Simulation summary

ZrO2(NO2) [#59] by r²SCAN+rVV10 => magnetic moment 0.0 μB per atom
Ni2SnRuO6 [#146] by r²SCAN+U+rVV10 (remark: the magnetic order is undecided) => magnetic moment 0.1 μB per atom
BeAlMoO4 [#62] by r²SCAN+U => magnetic moment 0.0 μB per atom
Fe3GaAl2 [#47] by r²SCAN => magnetic moment 0.0 μB per atom
Mg3O2 [P3m1] by r²SCAN => magnetic moment 0.0 μB per atom
Cu2PtZrO5 [#62] by r²SCAN => magnetic moment 0.0 μB per atom
Ni5AlP [P4/mmm] by r²SCAN => magnetic moment 0.0 μB per atom
KAl5P4Te2 [I-4m2] by r²SCAN => magnetic moment 0.0 μB per atom
YB3O6 (yttrium metaborate) [#2] by r²SCAN+rVV10 => magnetic moment 0.0 μB per atom
Pd8As [Cmmm] by r²SCAN => magnetic moment 0.0 μB per atom
KZn2Po2 [P2/c] by r²SCAN => magnetic moment 0.0 μB per atom
K2VO(SeO4)2 [Cc] by r²SCAN (remark: the magnetic order is undecided) => magnetic moment 0.1 μB per atom
ordered Cs0.6Rb0.4Au [#166] by r²SCAN => magnetic moment 0.0 μB per atom
CuIn3Si2 [#10] by r²SCAN => magnetic moment 0.0 μB per atom
Ti2SiO6 [P-1] by r²SCAN => magnetic moment 0.0 μB per atom
Mg3GeO5 [#11] by r²SCAN => magnetic moment 0.0 μB per atom
Nb2HgZn2Al2Si2 [Cmcm] by r²SCAN => magnetic moment 0.0 μB per atom
Ca3Ga3As4 [#11] by r²SCAN => magnetic moment 0.0 μB per atom
WMo2N3 [#123] by r²SCAN => magnetic moment 0.0 μB per atom
FeCo8Ir3B4 [#6] by r²SCAN => magnetic moment 1.0 μB per atom
GaNbSbO5 [P-3m1] by r²SCAN+rVV10 => magnetic moment 0.0 μB per atom
Ni2Pd2PtAg [#123] by r²SCAN (remark: the magnetic order is undecided) => magnetic moment 0.5 μB per atom
CaCO3 (calcium carbonate) [#15] by r²SCAN => magnetic moment 0.0 μB per atom
SrSc2O2 [#139] by r²SCAN (remark: the magnetic order is undecided) => magnetic moment 0.1 μB per atom
HgCdTeSe [#25] by r²SCAN+rVV10 => magnetic moment 0.0 μB per atom
Mn4Fe3Ga2 [#2] by r²SCAN => magnetic moment 0.0 μB per atom
MgRu2O5 [#63] by r²SCAN => magnetic moment 0.0 μB per atom
AlMo5O9 [P2/c] by r²SCAN+U => magnetic moment 0.0 μB per atom
NiCoSnS4 [#91] by r²SCAN+rVV10 => magnetic moment 0.1 μB per atom
LiCd2AuS4 [#65] by r²SCAN => magnetic moment 0.0 μB per atom
SrCu3O3 [C2/m] by r²SCAN => magnetic moment 0.0 μB per atom
Ag3NiNbO5 [#13] by r²SCAN+U (remark: the magnetic order is undecided) => magnetic moment 0.0 μB per atom